r2SCAN run on an N dangling bond (backed by two Si) with added H near the interface of Si3N4 on the polar faces of Al0.25Ga0.75N, 4.6 Å into the amorphous Si3N4 from interface 2, the N face, (000-1), of Al0.25Ga0.75N against Si3N4 (remark: one site in one model; shallow levels aren't counted; a lower structure may be missing) finished: stable charge across the gap of Al0.25Ga0.75N = 0.00 e